Computed values

L12 scandium trialuminide, Nb replacing Al / r²SCAN (remark: not checked against measurements) / minimum principal component of the elastic dipole tensor (positive = expansive): 2.6 eV / intermediate principal elastic dipole component (sign convention: positive = expansive): 2.6 eV / elastic dipole tensor, max. principal value (> 0 for expansion): 8.1 eV
amorphous Ga-Zn mixed oxide with a molar Ga-to-Zn ratio of 1:1, interstitial H (charge 0; as H on metal; nearest metals Zn at 1.8 Å, Ga at 2.6 Å, Ga at 2.7 Å, Ga at 2.8 Å and Ga at 2.9 Å) / r²SCAN (remark: not checked against measurements; a learned potential made the glass; this form is never the stable one in HSE06) / standard deviation of the complete electron paramagnetic resonance line shape from hyperfine coupling to indium, gallium and hydrogen nuclei: 19.4 mT / rms width of the whole ESR spectrum from In, Ga and H hyperfine coupling with the dominant nucleus omitted: 1.9 mT / participation ratio P of the spin distribution (~160-atom cell, whole cell = 1): 0.031
bare InP(110) following hydrogen adsorption, 2.7 × 10¹⁴ cm⁻² H added, 1.47 nm² cell / r2SCAN+rVV10 / number of back bonds broken in the simulation cell: 0.0
the gas-phase dissociative electron attachment e⁻ + C2H6 → C2H5 + H⁻, parent molecule: ethane / B2GP-PLYP-D3(BJ)//ωB97X-D3(BJ) (remark: not checked against measurements) / thermochemical reaction threshold ΔE(0 K): 3.68 eV
bare CoSi2(111), ending in a Si-Co-Si trilayer, N atom (in C8H21N2Si; bonded to H, C and Si, and to Si of the surface) of reacted SiH2(NHtBu)2 (split into C8H21N2Si (on Co and Si) and H (on Co and Si)), coverage 0.91 per nm² / RPBE ΔSCF on r2SCAN+rVV10 geometries (remark: not checked against measurements; other products may be lower) / core-level N 1s binding-energy shift (relative to N bonded to H, C and Si in gaseous SiH2(NHtBu)2, after adding the adsorbate-free surface's work function): 0.42 eV
lanthanum-doped tetragonal ZrO₂ (space group P42/nmc) with La on 6.25% of its cation sites and compensating vacancies on 1.56% of its O sites, clamped to the polar phase's (001) plane at -1% biaxial strain, in its own lowest orientation, one quasi-random Zr30La2O63 cell / r²SCAN (remark: not checked against measurements) / average ion-clamped dielectric constant ε∞: 5.01
Al(CH₂CHCH₂)(CH₃)₂* fragmentation step giving Al(CH₃)₂* + CH₂CHCH₂* on a CoAl(110) slab with an Al/Co mixed termination / RPBE//rev-vdW-DF2 (remark: a bond is so stretched that an adsorbate may be little more than its pieces; only an estimate, as no saddle converged) / energy barrier for the surface reaction from the adsorbed initial state: 0.01 eV
amorphous Al₂O₃ surface with an OH density of 7.2 nm⁻², reaction O-H* + MoCp2H2 → O-MoH2(C5H5)* + CpH (MoCp2H2 = bis(cyclopentadienyl)dihydridomolybdenum), 1.11 nm² cell, gas at 10 Pa / transition-state theory on ωB97M-V//r2SCAN+rVV10 (remark: r2SCAN+rVV10 missed its lab check on sticking probabilities; one patch of a glass that a learned potential made; the slab has a lower form) / lg(r_net / s⁻¹) per site, competing pathways excluded, T = 150 °C: -11.8 / lg(r_net / s⁻¹) per site, competing pathways excluded, T = 250 °C: -9.4 / lg(r_net / s⁻¹) per site, competing pathways excluded, T = 350 °C: -8.0 / lg(r_net / s⁻¹) per site, competing pathways excluded, T = 450 °C: -7.0
the gas-phase dissociation BH2(NH3) → BH(NH3) + H / ωB97M-V//ωB97X-D3(BJ) (remark: not checked against measurements; a ground state's spin is unsure) / bond cleavage energy at 0 K: 4.08 eV
beta-silicon nitride (P6₃/m), C replacing Si, charge -3, spin 1/2, about C1 symmetry, nucleus: Si with 4 N at 1.73 to 1.77 Å, 3.03 Å from the atom with the most spin / HSE (remark: this charge is never the stable one; the isotropic part lacks core polarization) / isotropic hyperfine interaction with the ²⁹Si nucleus: -18.3 MHz / ²⁹Si dipolar hyperfine coupling T (A∥ = a_iso + 2T): -2.63 MHz
single-silanol-terminated (101) surface of α-cristobalite SiO₂ with a hydroxyl density of 4.9 nm⁻², etch step (*O)3Si(SH) + HF(g) → (*O)2SiF(SH) + *OH (HF breaking the Si-O back bond), 1.63 nm² cell / r2SCAN+rVV10 / barrier ZPE correction (referenced to the adsorbed initial state): -0.04 eV / ZPE correction to the transition-state energy relative to the separated reactants: 0.03 eV / ΔE_ZPE of adsorption into the pre-reaction state: 0.08 eV / change in zero-point energy from the separated reactants to the product: 0.10 eV
amorphous In-Ga-Zn oxide (In:Ga:Zn = 1:3:2), Ga atom (bonded to 4 O; 3.11 Å from the defect) at an O vacancy (charge 0; the missing O was bonded to 1 In, 1 Ga and 1 Zn; nearest metals Zn at 1.5 Å, Ga at 1.6 Å, In at 2.5 Å, Ga at 3.1 Å and Ga at 3.1 Å) / r²SCAN (remark: not checked against measurements; a learned potential made the glass; with the core hole its sign may differ) / ΔEB(Ga 1s, initial state) with respect to the pristine-film Ga average: 0.28 eV / Ga 1s BE shift (initial state only, same atom, defective minus pristine): 0.12 eV